Calculated properties

At the DFT-PBEsol level, AsCd4ISe2 (I-42m) shows a V/N of 30.3 Å³/atom.
According to PET-OMat-S (machine-learned potential), AsBiRh2 (P21/c) has a V/N of 18.9 Å³/atom.
According to rev-vdW-DF2, In2SnTe4 (C2/m) has a V/N of 31.6 Å³/atom.
According to DFT-r2SCAN, AgSbSn (F-43m) has a V/N of 26.3 Å³/atom.
At the DFT-PBEsol level, BaCoO6SrV (F-43m) shows a V/N of 11.1 Å³/atom.
At the PET-OMat-S (machine-learned potential) level, GeMg2Se4 (I-42m) shows a V/N of 28.4 Å³/atom.
At the DFT-PBEsol level, GaMg2Y3 (C2/m) shows a V/N of 24.6 Å³/atom.
At the DFT-r2SCAN level, Au2Ga2Mg2Zr (C2/m) shows a V/N of 18.7 Å³/atom.